According to HISS, an N vacancy with added F near the interface of SiO2 on the polar faces of GaN (3.9 Å into the GaN from interface 1, the Ga face, (0001), of GaN against SiO2) (remark: one site in one model; not checked against measurements) has a defect passivation energy with a reservoir of F2 molecules and a mid-gap Fermi level in GaN (negative for an exothermic reaction) of -4.67 eV and a reaction energy for defect + HF → passivated defect + 1/2 H2 (negative if exothermic), Fermi level at midgap of GaN of -1.63 eV. According to DFT-HSE06, an O vacancy with added F near the interface of HfO2 on Si(001) (1.1 Å into the amorphous HfO2 from interface 1, the upper (001) face of Si against HfO2) (remark: one site in one model; not checked against measurements) has an E(products) − E(reactants) for passivation by atom exchange with molecular F2, with εF at silicon midgap of -4.69 eV and a passivation energy with HF, releasing 1/2 H2 (negative if exothermic, Fermi level at Si midgap) of -1.79 eV. At the DFT-HSE06 level, an O vacancy with added 2 F near the interface of amorphous HfO2 on amorphous SiO2 (0.8 Å into the amorphous SiO2 from interface 1) (remark: one site in one model; not checked against measurements) shows a passivation reaction energy referenced to F2 molecules, with the Fermi level at mid-gap of amorphous HfO2 (negative = exothermic) of -7.28 eV and a passivation reaction energy ΔE (reactants 2 HF, product H2, negative if exothermic), EF at amorphous HfO2 midgap of -1.47 eV. At the DFT-r2SCAN level, the oxygen-vacancy–fluorine complex near the interface of Al2O3-capped GaN(0001) (GaN(000-1)/a-Al2O3, N face, interface 2, distance 1.1 Å into a-Al2O3) (remark: one site in one model; the defect moves or rebonds away from this site; not checked against measurements) shows a defect passivation energy with a reservoir of F2 molecules and a mid-gap Fermi level in GaN (negative for an exothermic reaction) of -5.90 eV and a reaction energy for defect + HF → passivated defect + 1/2 H2 (negative if exothermic), Fermi level at midgap of GaN of -3.08 eV. At the HISS level, C on Si's site with added F near the interface of SiO2 on the polar faces of 4H-SiC (0.8 Å into the 4H-SiC from interface 1, the Si face, (0001), of 4H-SiC against SiO2) (remark: one site in one model; not checked against measurements) shows a ΔE_rxn of passivation by atom exchange with molecular F2 (< 0 if exothermic, mid-gap Fermi level in 4H-SiC) of -4.61 eV and an energy of passivation by HF with release of 1/2 H2 (exothermic if negative), Fermi level at mid-gap of 4H-SiC of -1.57 eV. At the DFT-r2SCAN level, an N vacancy with added F near the interface of Al2SiO5 on GaN(0001) (0.8 Å into the GaN from interface 2, the N face, (000-1), of GaN against Al2SiO5) (remark: one site in one model; includes a wider rearrangement of the stack; not checked against measurements) shows a defect passivation energy with a reservoir of F2 molecules and a mid-gap Fermi level in GaN (negative for an exothermic reaction) of -4.53 eV and a reaction energy for defect + HF → passivated defect + 1/2 H2 (negative if exothermic), Fermi level at midgap of GaN of -1.72 eV.